## MoSnPt2Se8 (P2/m)
rVV10 results
ΔHf: -0.28 eV atom⁻¹

## ScAuTe2 (R-3m)
PBEsol results
ΔHf: -0.62 eV atom⁻¹